Calculated properties

Crystal, Symmetry, Case, Theory, Remark, Result
delta-Pd2Al3, "P-3m1, No. 164", "Hf replacing Al (6-fold site), substituted fraction x = 1/27", hybrid DFT (HSE06), doubtful: it includes the strain energy of another functional's geometry, substitution energy 1.07 eV
InSe2, -, "neutral Se vacancy (next to 3 In) in a sheet, 24-atom cell", DFT (LDA), doubtful, work function 5.98 eV
Fe6SnSi, P4/mmm, "Cu substituting for Fe (8-fold site), 1 in 24", BEEF-vdW, doubtful: it includes the strain energy of another functional's geometry, substitution energy 0.74 eV
Ba4AuAg2, "C2/m, No. 12", "(010) surface, film thickness 12.0 Å", DFT (r2SCAN), -, surface energy 0.48 J/m²
Nb4W2Mo3, P-3m1, "(11-20) surface, 9.0 Å film", hybrid DFT (HSE06), doubtful: it includes the strain energy of another functional's geometry, surface energy 2.98 J/m²
ordered Cd0.5Zn0.5Se, "Pmn2_1, No. 31", "neutral vacant Se site (next to 3 Cd and 1 Zn), pure-element reservoirs, 32-atom supercell", hybrid DFT (HSE06), doubtful: it includes the strain energy of another functional's geometry, defect formation energy 2.54 eV
alpha-TcCl3, -, "Te replacing Cl (site 2 of 3), substituted fraction x = 1/18", rVV10, doubtful: it relaxed to a cell whose proportions differ from the given one's by over 8%, calculated widest gap near the Fermi level 0.321 eV; calculated gap between filled and empty levels 0.021 eV
ordered Cd0.5Zn0.5Se0.875Te0.125, "P3m1, No. 156", "In replacing Cd (site 3 of 4), substituted fraction x = 1/12", hybrid DFT (HSE06), doubtful: it includes the strain energy of another functional's geometry, substitution energy 1.20 eV